CSi$_{3}$ [P-4m2]; GFN1-xTB (tight binding); DOS within ~0.2 eV of E$_{F}$: 0.152 states/eV per atom; avg. Fermi velocity v$_{F}$: 2.570 10⁵ m/s